reaction RhCl2* + H* → RhCl* + HCl* on the Rh(111) surface / RPBE//rev-vdW-DF2 (remark: this method puts whole depositions too far uphill) / reaction energy (each species adsorbed separately): 1.46 eV
amorphous ternary oxide containing indium and gallium in a mole ratio of 1 to 2, O atom (neighbours Ga at 1.95 Å (which has 5 O), In at 2.10 Å (6 O), In at 2.11 Å (6 O); 3.62 Å from the defect) at an O vacancy (charge 0; the missing O was bonded to 2 In and 1 Ga; nearest metals Ga at 1.6 Å, In at 1.9 Å, In at 2.4 Å, Ga at 3.0 Å and Ga at 3.4 Å) / r2SCAN ΔSCF (remark: not checked against measurements; a learned potential made the glass) / core-level O 1s binding-energy shift (relative to its element's mean in the defect-free film): -1.09 eV
diamond (C), Cu_C, charge -2, spin 1/2, about Cs symmetry, nucleus: Cu with 6 C at 1.78 to 2.49 Å, part of the defect and with the most spin / HSE06 (remark: transition-metal guests' couplings missed their lab check; the orbital term is left out, and may be large) / axial ⁶³Cu hyperfine coupling b (A∥ = a + 2b): 204 MHz
elementary step Al(CH3)Cl* → AlCl* + CH3* on RhAl(110) with mixed Al/Rh termination / optB88-vdW//rev-vdW-DF2 (remark: this method puts whole depositions too far uphill) / reaction energy (each species adsorbed separately): 0.15 eV
amorphous ternary oxide containing indium and gallium in a mole ratio of 1 to 1, O atom (bonded to 3 In and 1 Ga; 3.99 Å from the defect) at an O vacancy (charge 0; the missing O was bonded to 1 In and 2 Ga; nearest metals Ga at 1.7 Å, Ga at 1.7 Å, In at 2.5 Å, In at 2.9 Å and Ga at 3.2 Å) / r²SCAN (remark: such values missed their lab check; a learned potential made the glass) / quadrupole coupling C_Q of ¹⁷O: -1.69 MHz / field-gradient asymmetry η: 0.62
I/MoSi2(112) (tetragonal, Si termination, O precoverage 12.1 nm⁻²), surface cell area 1.24 nm² / rev-vdW-DF2 (remark: the surface itself rearranges; the layer has a lower arrangement that the search missed; may include a further rebuilding of the surface) / net Bader charge on the adsorbate: -0.44 e / work function change on adsorption: 0.12 eV / highest harmonic wavenumber of the adsorbate: 140 cm-1
gaseous AlBrI, name: bromoiodoaluminium / B2GP-PLYP-D3(BJ)//ωB97X-D3(BJ) (remark: not checked against measurements) / vertical ionization energy: 8.15 eV / vertical electron affinity: 1.86 eV / adiabatic electron affinity: 2.48 eV / anion vertical detachment energy: 2.92 eV
In-site Mg with added H close to the a-Al2O3/a-In3GaZn2O8 interface, d_int = 2.4 Å (in a-In3GaZn2O8, from interface #1) / HISS (remark: one site in one model; a metastable level in HSE06; the glass itself may hold the carrier; the same calculation in HSE06 missed its lab check) / transition level above valence band of amorphous In3GaZn2O8 (+2/+1): 2.37 eV / transition level above valence band of amorphous In3GaZn2O8 (+1/0): 0.81 eV
decomposition of adsorbed CHC(C)C(CH3)CO to adsorbed CCC(CH3)CO and adsorbed CH on the Ru(10-15) surface / rev-vdW-DF2 / C-C distance in the transition state (breaking bond): 1.80 Å / magnitude of the transition state's imaginary frequency (rigid slab): 417 cm-1 / net Bader charge on the adsorbate in the transition state: -1.53 e / zero-point correction to the forward barrier: -0.11 eV
amorphous SiO2 with 4.1 OH per nm², reaction O-H* + Hf(NMe2)4 → O-Hf(NMe2)3* + HNMe2 (Hf(NMe2)4 = tetrakis(dimethylamido)hafnium) at a full inhibitor layer of dichlorodimethylsilane (bound by SiMe2Cl2 + H* → SiC2H6Cl* + HCl; 2.8 per nm²), 1.45 nm² cell, gas at 10 Pa / transition-state theory on rev-vdW-DF2//r2SCAN+rVV10 (remark: not checked against measurements; from a constrained structure, not a true saddle; one patch of a glass that a learned potential made; the slab has a lower form; with estimated vibrations) / Arrhenius activation energy of the reaction from the adsorbed state (250 °C): 0.29 eV / log10 of the rate constant of the reaction from the adsorbed state in s⁻¹ (250 °C): 7.1 / log10 of the reverse rate constant in s⁻¹ (250 °C): 7.2 / log10 of the reaction probability per collision (250 °C): -7.2
Si3Ge in the P-4m2 structure with 12.5% Bi occupancy of the Ge sublattice (1.5×10²¹ cm⁻³), neutral dopants arranged periodically in an ordered alloy, fixed undoped r2SCAN cell, without spin-orbit interaction / LAK on r2SCAN geometries (remark: not checked against measurements) / shift on doping of the lowest level into which the conduction band edge splits: -0.401 eV / spectral weight of the lowest level into which the conduction band edge splits: 80 % / shift on doping of the second-lowest level into which the conduction band edge splits: 0.260 eV / spectral weight of the second-lowest level into which the conduction band edge splits: 16 %
diamond cubic Si in Fd-3m, B on Si's site next to Sn on Si's site, charge -1, C3v symmetry / PBEsol at r2SCAN's lattice / mean distance from B to 3 Si neighbours (for the defect's B, 64-site cell, one k-point): 2.051 Å
isolated neutral Rb–La diatomic system, pair energy minus the sum of the isolated-atom energies, lowest state found / scalar-relativistic ωB97M-V (remark: not checked against measurements) / interaction energy (2.4 Å apart): 1.925 eV / interaction energy (2.6 Å apart): 0.779 eV / interaction energy (2.8 Å apart): 0.200 eV / interaction energy (3 Å apart): -0.114 eV / interaction energy (3.25 Å apart): -0.331 eV
gas-phase dissociative electron attachment e⁻ + SbEt → Sb + C2H5⁻ / B2GP-PLYP-D3(BJ)//ωB97X-D3(BJ) (remark: not checked against measurements) / thermochemical threshold energy at 0 K: 2.22 eV
the gas-phase dissociation Ge(OEt)⁺ → Ge + OEt⁺ (rearranged) / ωB97M-V//ωB97X-D3(BJ) (remark: not checked against measurements; an atom's spin-orbit lowering may be too small) / dissociation energy at 0 K: 3.57 eV
wurtzite GaN, Mg_Ga, charge 0, spin 1/2, about C1 symmetry, nucleus: N with 4 Ga at 1.94 to 1.96 Å, 3.13 Å from the atom with the most spin, mean of 2 alike / DD-PBE0 on HSE06 geometries (remark: may not be the lowest state of this charge; the cell is far too small for this state) / isotropic ¹⁴N hyperfine coupling a: 0.41 MHz / axial ¹⁴N hyperfine coupling b (A∥ = a + 2b): 1.45 MHz / quadrupole coupling eQVzz/h of ¹⁴N: 0.06 MHz / net spin on the atom (in its Voronoi cell): 0.025 electrons
SiO on the Al-terminated (100) surface of RuAl / RPBE//rev-vdW-DF2 (remark: the same calculation in rev-vdW-DF2 missed its lab check on binding energies) / harmonic free energy of adsorption at 10 Pa (200 °C): -0.84 eV / harmonic free energy of adsorption at 10 Pa (300 °C): -0.59 eV / harmonic free energy of adsorption at 10 Pa (400 °C): -0.34 eV
gas-phase reaction SiF3(dmp) → SiF3 + dmp, dmp: 3-dimethylaminopropyl / a collision-limit estimate on r2SCAN-D4//PBE0-D3(BJ) (remark: not checked against measurements) / log10 of an upper bound on the high-pressure rate constant in s⁻¹ (200 °C): -22.7 / log10 of an upper bound on the high-pressure rate constant in s⁻¹ (300 °C): -15.1 / log10 of an upper bound on the high-pressure rate constant in s⁻¹ (400 °C): -9.7
dissociation of adsorbed CNH into adsorbed CN and H on Cu(111) / optB88-vdW//rev-vdW-DF2 (remark: not checked against measurements) / reaction energy (each species adsorbed separately): -0.19 eV
gas-phase reaction Cu(hfac)(NH3) → Cu(hfac) + NH3, hfac: hexafluoroacetylacetonato / r2SCAN-D4//PBE0-D3(BJ) (remark: this method missed its lab check) / bond dissociation enthalpy at 298 K: 149.4 kJ/mol
HfCl4 adsorbate on the unpassivated Ta-terminated θ-TaN(0001) surface, 1.12 intact molecules per nm² / r2SCAN+rVV10 (remark: partly dissociated, with a bond stretched by over 18%; the surface is metastable, as it has a lower form; at best metastable, as a reacted form is lower in r2SCAN+rVV10) / shortest bond from adsorbate Hf to surface Ta: 2.83 Å / shortest bond from adsorbate Cl to surface Ta: 2.56 Å / largest change in Hf-Cl bond length on adsorption: 0.528 Å
AlSb in F-43m, perfect screw dislocation, Burgers vector 1/2⟨110⟩, line along ⟨110⟩, core structure: glide set, reconstructed with a double period, dipole array with cores 21 Å apart / dielectric-dependent r2SCAN hybrid on r2SCAN geometries (remark: the same calculation in r2SCAN missed its lab check; the lowest core is split in two, so its energy depends on the cell) / core energy above that of the lowest structure in r2SCAN: 0.042 eV/Å
Os in P63/mmc, isolated [0001] wire in vacuum, 0.46 nm in diameter,, 5-atom repeat unit, axial transport at 300 K / RPBE on rescaled r2SCAN geometries (remark: not checked against measurements; the relaxation wasn't fully converged; functionals differ widely on its moments) / ballistic conductance (Fermi level shifted by -0.2 eV): 4.31 G₀ / ballistic conductance (Fermi level shifted by -0.1 eV): 4.33 G₀ / ballistic conductance (Fermi level shifted by +0.1 eV): 4.37 G₀ / ballistic conductance (Fermi level shifted by +0.2 eV): 5.10 G₀
gaseous SH(OiPr)⁻, doublet, anion of: hydrido(isopropoxo)sulfur / ωB97X-D3(BJ) / zero-point energy: 2.817 eV